{"compound": "HfZrO4", "space_group": "#7", "system": "(W_Hf + Ga_Hf) complex, polar orthorhombic phase, Hf and Zr in alternate (001) planes, charge -2, spin 3/2, about C1 symmetry, nucleus: W with 6 O at 2.05 to 2.20 Å, part of the defect and with the most spin", "method": "hybrid DFT (HSE06)", "remark": "transition-metal guests' couplings missed their lab check; the orbital term is left out, and may be large; the isotropic part lacks core polarization; in a test radical the isotropic part was over 25% off the all-electron value", "anisotropic ¹⁸³W hyperfine coupling constant b (A∥ = a + 2b) [MHz]": -2.91}
{"compound": "InGaZnO4", "space_group": "#10", "system": "(v_Zn + W_In) complex, Ga and Zn ordered in rows, charge 0, spin 1/2, on the In site with 6 O at a mean 2.19 Å, about C1 symmetry, nucleus: W with 7 O at 1.87 to 2.60 Å, part of the defect and with the most spin", "method": "DD-PBE0 on HSE06 geometries", "remark": "transition-metal guests' couplings missed their lab check; sensitive to the k-mesh; the orbital term is left out, and may be large; the isotropic part lacks core polarization", "anisotropic ¹⁸³W hyperfine coupling constant b (A∥ = a + 2b) [MHz]": -33.8}